First-principles data

Q: What does PET-OMat-S (machine-learned potential) give for Sn$_2$Si$_5$C$_6$Ge (space group Cm, monoclinic)?
A: The ΔE$_f$ is 0.24 eV atom⁻¹.

Task: estimate the PET-OMAD-S (machine-learned potential) result for Zr4Ta2NbVGe4 (space group C2/m).
Answer: ΔE$_f$ -0.72 eV atom⁻¹

Task: estimate the rMS-RPBEl result for TaRhNi$_4$ (space group F$\bar{4}$3m, cubic).
Answer: ΔE$_f$ -0.30 eV atom⁻¹

Task: estimate the BEEF-vdW result for NbRu3Co2Al4 (space group P4mm) (remark: doubtful: it includes the strain energy of another functional's geometry).
Answer: ΔE$_f$ -0.55 eV atom⁻¹

Q: What does rev-vdW-DF2 give for an isolated sheet of ZrTeSe$_4$ (space group P2/m, monoclinic) (layer count 1)?
A: The ΔE$_f$ is -0.59 eV atom⁻¹.

Task: estimate the r2SCAN+rVV10 result for LuTaO$_4$ (space group C2/m, monoclinic).
Answer: ΔE$_f$ -3.48 eV atom⁻¹

Task: estimate the SevenNet-0 (machine-learned potential) result for BaCaZn (space group P4/mmm, tetragonal).
Answer: ΔE$_f$ -0.16 eV atom⁻¹

Q: What does WC give for Cs$_2$ZnSnSe$_4$ (space group I$\bar{4}$2m, tetragonal) (remark: doubtful: it includes the strain energy of another functional's geometry)?
A: The ΔE$_f$ is -0.82 eV atom⁻¹.

Task: estimate the LDA result for Ba2F5 (space group Ibam) (remark: doubtful: it includes the strain energy of another functional's geometry).
Answer: ΔE$_f$ -3.48 eV atom⁻¹

Task: estimate the HSE06 result for Ag$_4$Au$_2$Cu (space group Immm, orthorhombic).
Answer: ΔE$_f$ -0.01 eV atom⁻¹

Q: What does r2SCAN give for PtCuAl$_3$ (space group P3m1, trigonal)?
A: The ΔE$_f$ is -0.67 eV atom⁻¹.

Q: What does HSE06 give for Rh$_3$CoGa$_4$ (space group P4/mmm, tetragonal) (remark: doubtful: it includes the strain energy of another functional's geometry)?
A: The ΔE$_f$ is -0.77 eV atom⁻¹.

Q: What does HSE06+D3(BJ) give for Zr$_3$Se$_4$Te$_2$ (space group C2/m, monoclinic) (remark: doubtful: it includes the strain energy of another functional's geometry)?
A: The ΔE$_f$ is -1.35 eV atom⁻¹.

Task: estimate the SevenNet-l3i5 (machine-learned potential) result for Zr$_2$Zn$_3$Al$_2$Sn (space group F222, orthorhombic).
Answer: ΔE$_f$ -0.41 eV atom⁻¹

Task: estimate the PBEsol result for Cs$_2$SrZn$_2$Se$_4$ (space group C2/m, monoclinic).
Answer: ΔE$_f$ -1.20 eV atom⁻¹

Q: What does SG4 give for α-ZrSi (remark: doubtful: it includes the strain energy of another functional's geometry)?
A: The ΔE$_f$ is -1.09 eV atom⁻¹.
In experiments on ZrSi (Pnma), the formation enthalpy is -35.3 kcal/mol, or -0.765 eV/atom (B27, 298 K).